Relaxed structures from a DFT study of an adlayer of acac on Rh(100)

They can include metastable forms and reference structures, such as a clean host or a free molecule. Learned potentials proposed many of the starting structures, and made any amorphous part.

A slab (C45H63O18Rh125), relaxed in rev-vdW-DF2 with the first 75 atoms held:
251
Lattice="13.4753 0 0 0 13.4753 0 0 0 27.5" pbc="T T F"
Rh 0 0 6
Rh 2.695 0 6
Rh 5.39 0 6
Rh 8.085 0 6
Rh 10.78 0 6
Rh 0 2.695 6
Rh 2.695 2.695 6
Rh 5.39 2.695 6
Rh 8.085 2.695 6
Rh 10.78 2.695 6
Rh 0 5.39 6
Rh 2.695 5.39 6
Rh 5.39 5.39 6
Rh 8.085 5.39 6
Rh 10.78 5.39 6
Rh 0 8.085 6
Rh 2.695 8.085 6
Rh 5.39 8.085 6
Rh 8.085 8.085 6
Rh 10.78 8.085 6
Rh 0 10.78 6
Rh 2.695 10.78 6
Rh 5.39 10.78 6
Rh 8.085 10.78 6
Rh 10.78 10.78 6
Rh 1.348 1.348 7.906
Rh 4.043 1.348 7.906
Rh 6.738 1.348 7.906
Rh 9.433 1.348 7.906
Rh 12.128 1.348 7.906
Rh 1.348 4.043 7.906
Rh 4.043 4.043 7.906
Rh 6.738 4.043 7.906
Rh 9.433 4.043 7.906
Rh 12.128 4.043 7.906
Rh 1.348 6.738 7.906
Rh 4.043 6.738 7.906
Rh 6.738 6.738 7.906
Rh 9.433 6.738 7.906
Rh 12.128 6.738 7.906
Rh 1.348 9.433 7.906
Rh 4.043 9.433 7.906
Rh 6.738 9.433 7.906
Rh 9.433 9.433 7.906
Rh 12.128 9.433 7.906
Rh 1.348 12.128 7.906
Rh 4.043 12.128 7.906
Rh 6.738 12.128 7.906
Rh 9.433 12.128 7.906
Rh 12.128 12.128 7.906
Rh 0 0 9.811
Rh 2.695 0 9.811
Rh 5.39 0 9.811
Rh 8.085 0 9.811
Rh 10.78 0 9.811
Rh 0 2.695 9.811
Rh 2.695 2.695 9.811
Rh 5.39 2.695 9.811
Rh 8.085 2.695 9.811
Rh 10.78 2.695 9.811
Rh 0 5.39 9.811
Rh 2.695 5.39 9.811
Rh 5.39 5.39 9.811
Rh 8.085 5.39 9.811
Rh 10.78 5.39 9.811
Rh 0 8.085 9.811
Rh 2.695 8.085 9.811
Rh 5.39 8.085 9.811
Rh 8.085 8.085 9.811
Rh 10.78 8.085 9.811
Rh 0 10.78 9.811
Rh 2.695 10.78 9.811
Rh 5.39 10.78 9.811
Rh 8.085 10.78 9.811
Rh 10.78 10.78 9.811
Rh 1.345 1.34 11.699
Rh 4.066 1.352 11.705
Rh 6.78 1.352 11.735
Rh 12.104 1.353 11.735
Rh 1.346 4.042 11.717
Rh 4.054 4.024 11.694
Rh 6.722 4.038 11.726
Rh 12.168 4.047 11.739
Rh 9.451 4.055 11.716
Rh 1.374 6.723 11.728
Rh 4.052 6.749 11.707
Rh 6.711 6.743 11.733
Rh 9.43 6.748 11.716
Rh 12.13 6.741 11.706
Rh 1.355 9.449 11.738
Rh 4.049 9.433 11.724
Rh 12.1 9.423 11.741
Rh 4.032 12.132 11.71
Rh 6.728 12.109 11.741
Rh 9.428 12.127 11.717
Rh 9.441 1.385 11.757
Rh 6.715 9.429 11.772
Rh 9.424 9.407 11.756
Rh 1.345 12.122 11.762
Rh 12.142 12.135 11.774
Rh 2.7 2.686 13.483
Rh 2.692 8.075 13.538
Rh 5.363 0.019 13.583
Rh 5.368 2.684 13.619
Rh 8.098 2.735 13.6
Rh 10.803 2.734 13.61
Rh 0.036 2.751 13.599
Rh 0.017 5.383 13.606
Rh 2.681 5.36 13.559
Rh 5.408 5.365 13.582
Rh 8.085 5.412 13.565
Rh 10.841 5.411 13.562
Rh 8.068 8.068 13.597
Rh 10.767 8.093 13.649
Rh 13.415 8.061 13.562
Rh 13.466 10.743 13.63
Rh 2.662 10.799 13.615
Rh 5.42 10.79 13.613
Rh 8.068 10.786 13.599
Rh 10.761 10.819 13.6
Rh 0.005 13.442 13.581
Rh 2.696 13.469 13.562
Rh 7.978 13.46 13.567
Rh 10.85 0.021 13.686
Rh 5.38 8.082 13.681
H 1.107 8.086 14.91
H 6.726 5.367 15.092
H 9.853 5.356 15.083
O 9.228 0.043 15.206
O 0.15 1.308 15.209
O 3.966 5.23 15.226
O 4.137 10.847 15.286
H 3.03 8.949 15.443
C 5.199 0.231 15.647
O 2.8 0.364 15.599
O 11.084 3.063 15.646
O 8.278 3.152 15.631
O 0.355 5.636 15.641
O 8.016 7.798 15.623
O 8.29 10.602 15.647
C 10.524 11.423 15.597
O 5.75 2.522 15.728
C 10.83 5.406 15.748
C 7.745 5.45 15.686
H 2.792 7.155 15.744
O 10.756 7.767 15.733
C 0.216 7.979 15.724
O 0.06 10.315 15.664
C 10.302 12.923 15.712
H 2.8 2.928 15.793
O 5.395 7.848 15.762
H 12.936 12.504 16.001
H 5.616 12.775 16.038
C 5.997 1.362 16.147
H 11.454 11.187 16.13
C 3.079 8.122 16.199
C 9.374 10.77 16.242
C 3.848 0.401 16.266
C 11.127 4.134 16.335
C 8.096 4.2 16.323
H 1.734 4.251 16.267
C 0.389 6.701 16.346
C 7.879 6.751 16.32
H 1.184 12.535 16.274
C 3.824 4.66 16.421
C 10.898 6.685 16.391
C 0.037 9.243 16.357
H 6.216 9.877 16.379
C 0.233 0.93 16.471
C 2.668 3.744 16.543
C 4.373 10.902 16.598
C 0.234 12.936 16.647
H 11.08 1.164 16.749
C 4.467 7.994 16.666
H 6.431 11.558 16.815
H 7.986 1.221 16.859
C 10.735 0.149 16.981
H 5.608 5.521 17.048
H 2.407 8.38 17.02
C 5.795 10.678 16.998
H 2.333 11.162 17.087
H 0.373 2.884 17.222
C 6.966 1.131 17.263
C 4.752 4.943 17.394
C 0.315 1.836 17.503
H 2.572 3.289 17.529
C 3.346 11.119 17.489
H 9.839 0.245 17.62
H 11.496 13.086 17.551
H 6.833 0.138 17.712
C 3.768 0.738 17.726
H 1.941 6.292 17.716
C 9.443 10.465 17.708
H 0.092 12.657 17.695
H 4.096 1.784 17.848
C 11.505 3.919 17.775
C 8.289 4.037 17.798
C 0.852 6.454 17.759
C 7.848 6.994 17.8
C 13.347 9.488 17.832
C 11.089 6.879 17.876
H 10.345 9.877 17.924
H 6.836 1.903 18.033
H 11.605 2.846 17.953
H 8.775 3.079 18.005
H 12.466 4.396 17.997
C 4.765 7.987 18.022
H 7.64 8.058 17.951
H 8.544 9.94 18.047
H 12.956 10.501 17.986
H 2.74 0.643 18.095
H 10.772 7.894 18.136
H 5.858 10.456 18.067
H 8.889 4.844 18.224
H 0.413 5.528 18.15
H 12.135 6.754 18.167
H 4.448 0.112 18.319
H 7.319 4.103 18.323
H 7.109 6.369 18.323
H 8.815 6.793 18.266
H 5.803 7.869 18.293
H 12.689 8.766 18.32
H 0.857 9.421 18.324
H 9.543 11.409 18.271
H 10.773 4.323 18.477
H 10.527 6.166 18.484
H 0.708 7.275 18.462
C 4.768 4.682 18.815
C 0.223 1.52 18.915
C 3.516 11.312 18.926
C 3.881 8.148 19.146
O 2.651 8.367 19.093
H 1.417 11.881 19.218
H 2.63 4.706 19.252
O 0.029 0.391 19.401
H 0.635 3.63 19.427
H 3.417 3.135 19.529
O 5.812 4.918 19.462
O 4.622 11.405 19.489
C 3.554 4.226 19.598
C 2.265 11.453 19.765
C 0.331 2.684 19.892
H 1.984 10.45 20.125
H 12.832 2.826 20.387
H 5.343 7.33 20.546
C 4.549 8.09 20.508
H 2.486 12.079 20.639
H 1.051 2.42 20.68
H 3.723 4.473 20.654
H 4.997 9.076 20.717
H 3.796 7.886 21.279

A slab (C45H63O18Rh125), relaxed in rev-vdW-DF2 with the first 75 atoms held:
251
Lattice="13.4753 0 0 0 13.4753 0 0 0 27.5" pbc="T T F"
Rh 0 0 6
Rh 2.695 0 6
Rh 5.39 0 6
Rh 8.085 0 6
Rh 10.78 0 6
Rh 0 2.695 6
Rh 2.695 2.695 6
Rh 5.39 2.695 6
Rh 8.085 2.695 6
Rh 10.78 2.695 6
Rh 0 5.39 6
Rh 2.695 5.39 6
Rh 5.39 5.39 6
Rh 8.085 5.39 6
Rh 10.78 5.39 6
Rh 0 8.085 6
Rh 2.695 8.085 6
Rh 5.39 8.085 6
Rh 8.085 8.085 6
Rh 10.78 8.085 6
Rh 0 10.78 6
Rh 2.695 10.78 6
Rh 5.39 10.78 6
Rh 8.085 10.78 6
Rh 10.78 10.78 6
Rh 1.348 1.348 7.906
Rh 4.043 1.348 7.906
Rh 6.738 1.348 7.906
Rh 9.433 1.348 7.906
Rh 12.128 1.348 7.906
Rh 1.348 4.043 7.906
Rh 4.043 4.043 7.906
Rh 6.738 4.043 7.906
Rh 9.433 4.043 7.906
Rh 12.128 4.043 7.906
Rh 1.348 6.738 7.906
Rh 4.043 6.738 7.906
Rh 6.738 6.738 7.906
Rh 9.433 6.738 7.906
Rh 12.128 6.738 7.906
Rh 1.348 9.433 7.906
Rh 4.043 9.433 7.906
Rh 6.738 9.433 7.906
Rh 9.433 9.433 7.906
Rh 12.128 9.433 7.906
Rh 1.348 12.128 7.906
Rh 4.043 12.128 7.906
Rh 6.738 12.128 7.906
Rh 9.433 12.128 7.906
Rh 12.128 12.128 7.906
Rh 0 0 9.811
Rh 2.695 0 9.811
Rh 5.39 0 9.811
Rh 8.085 0 9.811
Rh 10.78 0 9.811
Rh 0 2.695 9.811
Rh 2.695 2.695 9.811
Rh 5.39 2.695 9.811
Rh 8.085 2.695 9.811
Rh 10.78 2.695 9.811
Rh 0 5.39 9.811
Rh 2.695 5.39 9.811
Rh 5.39 5.39 9.811
Rh 8.085 5.39 9.811
Rh 10.78 5.39 9.811
Rh 0 8.085 9.811
Rh 2.695 8.085 9.811
Rh 5.39 8.085 9.811
Rh 8.085 8.085 9.811
Rh 10.78 8.085 9.811
Rh 0 10.78 9.811
Rh 2.695 10.78 9.811
Rh 5.39 10.78 9.811
Rh 8.085 10.78 9.811
Rh 10.78 10.78 9.811
Rh 6.743 1.35 11.723
Rh 1.34 1.358 11.72
Rh 9.429 1.385 11.737
Rh 12.09 1.366 11.745
Rh 4.016 4.022 11.705
Rh 6.735 4.015 11.683
Rh 9.453 4.043 11.712
Rh 1.358 4.085 11.741
Rh 12.146 4.061 11.742
Rh 4.027 6.739 11.702
Rh 6.736 6.701 11.708
Rh 9.404 6.734 11.747
Rh 12.129 6.74 11.723
Rh 1.349 6.768 11.731
Rh 4.037 9.417 11.721
Rh 6.741 9.41 11.714
Rh 9.458 9.411 11.702
Rh 4.058 12.098 11.738
Rh 9.436 12.142 11.688
Rh 12.146 12.129 11.731
Rh 4.062 1.318 11.765
Rh 12.124 9.424 11.757
Rh 1.339 9.505 11.775
Rh 1.356 12.165 11.798
Rh 6.72 12.156 11.756
Rh 5.376 2.664 13.536
Rh 5.41 5.363 13.506
Rh 5.351 8.03 13.534
Rh 8.101 10.797 13.477
Rh 2.656 0.032 13.608
Rh 8.102 0.028 13.579
Rh 13.47 0.03 13.611
Rh 2.656 2.725 13.579
Rh 8.064 2.658 13.59
Rh 10.773 2.697 13.638
Rh 13.454 2.71 13.578
Rh 0.036 5.392 13.608
Rh 8.053 5.411 13.581
Rh 10.83 5.382 13.588
Rh 2.761 5.475 13.646
Rh -0.001 8.101 13.638
Rh 2.655 8.106 13.59
Rh 8.081 8.074 13.566
Rh 10.799 8.074 13.6
Rh 5.487 10.629 13.618
Rh 2.748 10.802 13.622
Rh 10.717 10.784 13.628
Rh 10.75 13.432 13.585
Rh 13.43 10.765 13.658
Rh 5.41 13.41 13.684
H 9.599 5.448 14.921
O 3.963 0.717 15.245
O 7.838 4.013 15.227
H 1.427 11.498 15.165
O 5.218 4.222 15.3
O 8.522 11.194 15.369
C 10.405 12.702 15.539
O 2.339 3.114 15.646
O 5.157 7.428 15.554
O 10.591 7.752 15.621
O 7.765 8.427 15.582
C 6.113 10.226 15.636
C 9.856 11.267 15.552
O 6.066 12.601 15.577
O 13.162 0.325 15.657
O 8.37 0.472 15.659
C 13.45 2.715 15.659
O 10.537 3.052 15.709
O 0.067 5.596 15.696
C 3.404 5.718 15.676
C 0.11 8.017 15.728
O 2.491 8.434 15.682
O 3.604 11.18 15.704
C 10.463 5.419 15.768
O 12.764 10.987 15.766
H 12.683 3.412 16.022
H 5.085 9.966 15.963
C 4.312 4.607 16.1
H 7.776 6.298 16.147
H 12.803 8.676 16.148
H 11.37 12.695 16.051
C 9.402 0.052 16.231
C 1.251 3.215 16.246
C 4.252 6.848 16.2
C 6.997 9.174 16.217
C 6.349 11.587 16.23
H 1.837 0.473 16.329
C 13.147 1.396 16.295
H 2.482 5.709 16.276
C 13.393 6.661 16.341
C 1.422 8.427 16.338
C 1.446 11.392 16.27
C 10.559 4.14 16.389
C 10.476 6.723 16.365
C 7.692 4.196 16.53
C 3.91 0.779 16.56
H 9.577 9.492 16.676
H 11.248 10.064 16.733
C 10.207 10.377 16.733
C 0.14 11.226 16.694
C 2.772 11.281 16.665
H 5.981 1.09 16.806
C 7.406 5.607 16.914
H 8.152 2.224 17.041
H 6.323 5.758 16.969
C 2.538 0.673 17.14
C 5.031 0.998 17.332
C 7.852 3.186 17.448
H 3.779 3.123 17.527
C 4.373 4.038 17.483
H 2.286 1.602 17.648
C 1.231 3.795 17.642
C 6.825 11.822 17.641
C 9.527 0.267 17.709
H 5.405 3.731 17.691
H 1.883 4.669 17.716
C 4.194 7.167 17.678
C 6.973 8.909 17.71
H 9.996 10.914 17.678
C 12.881 1.274 17.773
C 13.094 6.533 17.816
C 10.178 7.121 17.798
H 9.123 7.417 17.829
H 4.207 8.254 17.814
C 1.506 8.68 17.822
H 7.805 11.361 17.799
H 6.892 12.892 17.835
H 12.003 0.642 17.934
H 10.119 1.174 17.883
C 10.758 3.933 17.866
H 0.217 4.075 17.924
H 7.836 5.853 17.888
H 6.961 7.826 17.864
H 2.436 13.369 17.896
H 12.344 5.761 17.974
H 10.456 2.922 18.144
H 11.815 4.054 18.142
H 10.758 8.017 18.053
H 2.358 9.305 18.061
C 3.365 11.272 18.053
C 13.111 11.331 18.111
H 4.062 12.118 18.137
H 8.563 0.446 18.196
H 0.259 0.769 18.25
H 3.31 6.746 18.164
H 5.079 6.762 18.192
H 12.737 7.471 18.247
H 0.591 9.131 18.208
H 7.889 9.303 18.175
H 6.113 9.356 18.216
H 3.971 10.364 18.199
H 12.369 12.138 18.165
H 10.049 12.904 18.193
H 12.716 2.23 18.271
H 4.009 4.725 18.255
H 1.592 3.068 18.387
H 0.511 6.225 18.378
H 1.647 7.741 18.369
H 12.583 10.419 18.427
H 6.134 11.39 18.378
H 10.168 4.609 18.486
H 10.342 6.357 18.559
C 5.148 1.055 18.771
H 0.443 11.547 18.823
C 7.941 3.311 18.9
H 2.615 11.332 18.853
H 6.339 4.838 19.189
O 6.28 1.015 19.292
H 3.296 2.013 19.476
O 8.705 2.576 19.544
C 3.968 1.181 19.733
C 7.143 4.321 19.722
H 3.357 0.266 19.765
H 7.83 5.072 20.147
H 6.718 3.76 20.566
H 4.385 1.353 20.733

A slab (C45H63O18Rh125), relaxed in rev-vdW-DF2 with the first 75 atoms held:
251
Lattice="13.4753 0 0 0 13.4753 0 0 0 27.5" pbc="T T F"
Rh 0 0 6
Rh 2.695 0 6
Rh 5.39 0 6
Rh 8.085 0 6
Rh 10.78 0 6
Rh 0 2.695 6
Rh 2.695 2.695 6
Rh 5.39 2.695 6
Rh 8.085 2.695 6
Rh 10.78 2.695 6
Rh 0 5.39 6
Rh 2.695 5.39 6
Rh 5.39 5.39 6
Rh 8.085 5.39 6
Rh 10.78 5.39 6
Rh 0 8.085 6
Rh 2.695 8.085 6
Rh 5.39 8.085 6
Rh 8.085 8.085 6
Rh 10.78 8.085 6
Rh 0 10.78 6
Rh 2.695 10.78 6
Rh 5.39 10.78 6
Rh 8.085 10.78 6
Rh 10.78 10.78 6
Rh 1.348 1.348 7.906
Rh 4.043 1.348 7.906
Rh 6.738 1.348 7.906
Rh 9.433 1.348 7.906
Rh 12.128 1.348 7.906
Rh 1.348 4.043 7.906
Rh 4.043 4.043 7.906
Rh 6.738 4.043 7.906
Rh 9.433 4.043 7.906
Rh 12.128 4.043 7.906
Rh 1.348 6.738 7.906
Rh 4.043 6.738 7.906
Rh 6.738 6.738 7.906
Rh 9.433 6.738 7.906
Rh 12.128 6.738 7.906
Rh 1.348 9.433 7.906
Rh 4.043 9.433 7.906
Rh 6.738 9.433 7.906
Rh 9.433 9.433 7.906
Rh 12.128 9.433 7.906
Rh 1.348 12.128 7.906
Rh 4.043 12.128 7.906
Rh 6.738 12.128 7.906
Rh 9.433 12.128 7.906
Rh 12.128 12.128 7.906
Rh 0 0 9.811
Rh 2.695 0 9.811
Rh 5.39 0 9.811
Rh 8.085 0 9.811
Rh 10.78 0 9.811
Rh 0 2.695 9.811
Rh 2.695 2.695 9.811
Rh 5.39 2.695 9.811
Rh 8.085 2.695 9.811
Rh 10.78 2.695 9.811
Rh 0 5.39 9.811
Rh 2.695 5.39 9.811
Rh 5.39 5.39 9.811
Rh 8.085 5.39 9.811
Rh 10.78 5.39 9.811
Rh 0 8.085 9.811
Rh 2.695 8.085 9.811
Rh 5.39 8.085 9.811
Rh 8.085 8.085 9.811
Rh 10.78 8.085 9.811
Rh 0 10.78 9.811
Rh 2.695 10.78 9.811
Rh 5.39 10.78 9.811
Rh 8.085 10.78 9.811
Rh 10.78 10.78 9.811
Rh 1.355 1.35 11.726
Rh 9.425 1.394 11.744
Rh 12.101 1.372 11.735
Rh 1.332 4.044 11.7
Rh 4.027 4.017 11.698
Rh 6.729 4.037 11.702
Rh 9.44 4.05 11.72
Rh 12.142 4.057 11.747
Rh 6.737 6.728 11.71
Rh 12.116 6.739 11.722
Rh 1.325 6.754 11.718
Rh 4.035 6.75 11.689
Rh 1.339 9.439 11.722
Rh 4.027 9.417 11.745
Rh 6.744 9.43 11.732
Rh 9.449 9.415 11.71
Rh 4.057 12.089 11.748
Rh 9.433 12.14 11.69
Rh 12.17 12.123 11.72
Rh 4.078 1.312 11.78
Rh 6.736 1.371 11.752
Rh 9.39 6.737 11.76
Rh 12.138 9.422 11.761
Rh 1.371 12.159 11.759
Rh 6.729 12.162 11.778
Rh 2.698 5.398 13.467
Rh 8.115 10.812 13.53
Rh 10.777 13.437 13.545
Rh 0.004 0.011 13.593
Rh 8.128 0.04 13.594
Rh 2.662 2.693 13.577
Rh 5.376 2.723 13.593
Rh 8.074 2.675 13.605
Rh 10.783 2.704 13.64
Rh 13.466 2.699 13.602
Rh 0.015 5.378 13.603
Rh 5.356 5.388 13.558
Rh 8.021 5.421 13.608
Rh 10.817 5.386 13.587
Rh 5.349 8.035 13.572
Rh 2.658 8.086 13.597
Rh 8.071 8.086 13.585
Rh 10.796 8.072 13.592
Rh 5.455 10.661 13.641
Rh 2.778 10.78 13.592
Rh 10.77 10.792 13.586
Rh 13.411 10.769 13.612
Rh 2.652 13.474 13.615
Rh 13.468 8.088 13.667
Rh 5.413 13.413 13.706
H 9.621 5.42 14.956
H 3.519 5.398 15.139
O 1.398 10.862 15.177
O 3.906 0.505 15.301
O 7.827 4.026 15.265
O 8.68 11.13 15.428
C 10.018 11.262 15.532
C 10.534 12.697 15.491
O 13.237 0.279 15.627
O 2.439 3.133 15.626
O 5.166 3.105 15.596
C 4.651 5.41 15.557
O 5.137 7.717 15.632
O 10.534 7.748 15.591
O 7.729 8.51 15.595
O 6.2 12.749 15.582
O 8.501 0.458 15.669
C 0.081 2.658 15.695
O 10.613 3.058 15.71
O 0.187 5.529 15.688
O 2.514 8.041 15.695
C 6.132 10.379 15.659
C 10.496 5.421 15.782
C 0.108 7.948 15.77
H 5.117 10.126 16.019
H 11.508 12.712 15.988
H 12.797 3.353 16.08
C 9.544 0.035 16.216
C 4.845 4.133 16.25
H 7.789 6.301 16.195
C 7 9.286 16.237
H 3.547 11.687 16.211
C 6.427 11.729 16.249
C 13.233 1.324 16.305
C 1.369 3.163 16.261
C 13.409 6.572 16.345
C 4.787 6.682 16.262
H 12.865 8.625 16.265
C 10.628 4.142 16.398
C 10.489 6.735 16.362
C 1.466 8.188 16.37
H 1.808 13.458 16.355
H 3.397 9.968 16.547
H 11.591 10.072 16.453
C 1.564 11.017 16.477
C 3.825 0.548 16.618
C 7.8 4.188 16.581
C 10.565 10.402 16.65
H 9.933 9.518 16.728
H 13.018 11.365 16.655
C 3.015 10.957 16.841
H 5.831 1.105 16.927
H 8.163 2.176 17.038
C 7.601 5.601 17.02
C 2.454 0.348 17.154
H 6.564 5.734 17.337
C 0.446 11.244 17.253
C 4.901 0.838 17.424
H 2.076 1.305 17.516
C 7.954 3.154 17.471
H 1.948 4.7 17.612
H 10.579 10.952 17.606
C 9.733 0.226 17.682
C 1.429 3.733 17.657
C 4.686 3.883 17.719
C 4.447 6.93 17.714
C 6.99 9.024 17.731
C 6.877 11.955 17.668
H 10.358 1.114 17.824
C 12.92 1.178 17.766
H 4.042 3.003 17.809
C 13.104 6.402 17.811
C 10.252 7.177 17.795
H 9.238 7.595 17.828
H 6.998 13.024 17.849
C 10.856 3.918 17.868
H 12.333 5.65 17.947
H 8.226 5.843 17.88
H 6.992 7.94 17.888
H 4.367 8.011 17.861
C 1.619 8.417 17.857
H 3.243 11.156 17.893
H 7.824 11.443 17.868
H 12.578 0.163 17.996
H 3.49 6.461 17.97
H 10.927 8.005 18.041
H 2.407 13.134 17.998
H 12.168 1.905 18.079
H 5.648 3.565 18.138
H 0.436 3.858 18.095
H 11.932 3.887 18.092
H 2.479 9.052 18.073
H 10.28 12.863 18.137
H 8.8 0.429 18.213
H 10.427 2.959 18.165
H 7.908 9.425 18.185
H 6.13 9.467 18.244
H 2.021 3.088 18.322
H 4.269 4.702 18.299
H 12.786 7.333 18.282
H 0.722 8.861 18.292
H 0.335 1.378 18.378
H 0.512 6.041 18.354
H 5.198 6.544 18.418
H 1.812 7.465 18.371
H 6.124 11.574 18.377
H 10.399 4.673 18.511
H 10.335 6.409 18.565
C 0.197 11.378 18.663
C 4.983 0.921 18.863
C 8.101 3.241 18.923
O 12.518 11.664 19.052
H 6.683 4.923 19.333
O 6.06 1.278 19.381
H 2.217 10.828 19.434
O 8.803 2.416 19.523
H 2.95 1.216 19.651
H 3.531 13.02 19.737
C 3.844 0.596 19.822
C 7.471 4.323 19.797
C 1.236 11.191 19.758
H 8.262 5.002 20.159
H 1.365 12.152 20.279
H 0.826 10.489 20.498
H 7.063 3.805 20.675
H 4.212 0.773 20.839

A slab (Rh125), relaxed in rev-vdW-DF2 with the first 75 atoms held:
125
Lattice="13.4753 0 0 0 13.4753 0 0 0 27.5" pbc="T T F"
Rh 0 0 6
Rh 2.695 0 6
Rh 5.39 0 6
Rh 8.085 0 6
Rh 10.78 0 6
Rh 0 2.695 6
Rh 2.695 2.695 6
Rh 5.39 2.695 6
Rh 8.085 2.695 6
Rh 10.78 2.695 6
Rh 0 5.39 6
Rh 2.695 5.39 6
Rh 5.39 5.39 6
Rh 8.085 5.39 6
Rh 10.78 5.39 6
Rh 0 8.085 6
Rh 2.695 8.085 6
Rh 5.39 8.085 6
Rh 8.085 8.085 6
Rh 10.78 8.085 6
Rh 0 10.78 6
Rh 2.695 10.78 6
Rh 5.39 10.78 6
Rh 8.085 10.78 6
Rh 10.78 10.78 6
Rh 1.348 1.348 7.906
Rh 4.043 1.348 7.906
Rh 6.738 1.348 7.906
Rh 9.433 1.348 7.906
Rh 12.128 1.348 7.906
Rh 1.348 4.043 7.906
Rh 4.043 4.043 7.906
Rh 6.738 4.043 7.906
Rh 9.433 4.043 7.906
Rh 12.128 4.043 7.906
Rh 1.348 6.738 7.906
Rh 4.043 6.738 7.906
Rh 6.738 6.738 7.906
Rh 9.433 6.738 7.906
Rh 12.128 6.738 7.906
Rh 1.348 9.433 7.906
Rh 4.043 9.433 7.906
Rh 6.738 9.433 7.906
Rh 9.433 9.433 7.906
Rh 12.128 9.433 7.906
Rh 1.348 12.128 7.906
Rh 4.043 12.128 7.906
Rh 6.738 12.128 7.906
Rh 9.433 12.128 7.906
Rh 12.128 12.128 7.906
Rh 0 0 9.811
Rh 2.695 0 9.811
Rh 5.39 0 9.811
Rh 8.085 0 9.811
Rh 10.78 0 9.811
Rh 0 2.695 9.811
Rh 2.695 2.695 9.811
Rh 5.39 2.695 9.811
Rh 8.085 2.695 9.811
Rh 10.78 2.695 9.811
Rh 0 5.39 9.811
Rh 2.695 5.39 9.811
Rh 5.39 5.39 9.811
Rh 8.085 5.39 9.811
Rh 10.78 5.39 9.811
Rh 0 8.085 9.811
Rh 2.695 8.085 9.811
Rh 5.39 8.085 9.811
Rh 8.085 8.085 9.811
Rh 10.78 8.085 9.811
Rh 0 10.78 9.811
Rh 2.695 10.78 9.811
Rh 5.39 10.78 9.811
Rh 8.085 10.78 9.811
Rh 10.78 10.78 9.811
Rh 1.348 1.347 11.731
Rh 4.043 1.348 11.732
Rh 6.738 1.348 11.732
Rh 9.433 1.348 11.731
Rh 12.128 1.348 11.731
Rh 1.348 4.043 11.731
Rh 4.043 4.043 11.732
Rh 6.738 4.043 11.732
Rh 9.433 4.043 11.731
Rh 12.128 4.043 11.732
Rh 1.348 6.738 11.732
Rh 4.043 6.738 11.731
Rh 6.738 6.738 11.731
Rh 9.433 6.738 11.732
Rh 12.128 6.737 11.732
Rh 1.348 9.433 11.733
Rh 4.042 9.433 11.731
Rh 6.738 9.433 11.731
Rh 9.432 9.433 11.732
Rh 12.128 9.433 11.731
Rh 1.348 12.128 11.732
Rh 4.043 12.128 11.731
Rh 6.738 12.128 11.731
Rh 9.433 12.128 11.732
Rh 12.128 12.128 11.732
Rh 0 0 13.558
Rh 2.695 0 13.558
Rh 5.39 0 13.558
Rh 8.085 0 13.558
Rh 10.78 0 13.558
Rh 0 2.695 13.558
Rh 2.695 2.695 13.558
Rh 5.39 2.695 13.558
Rh 8.085 2.695 13.558
Rh 10.78 2.695 13.558
Rh 0 5.39 13.558
Rh 2.695 5.39 13.558
Rh 5.39 5.39 13.558
Rh 8.085 5.39 13.558
Rh 10.781 5.39 13.558
Rh -0.001 8.085 13.558
Rh 2.696 8.085 13.558
Rh 5.39 8.085 13.558
Rh 8.085 8.085 13.558
Rh 10.78 8.085 13.558
Rh 0 10.78 13.558
Rh 2.696 10.78 13.558
Rh 5.39 10.78 13.558
Rh 8.085 10.78 13.558
Rh 10.781 10.78 13.558
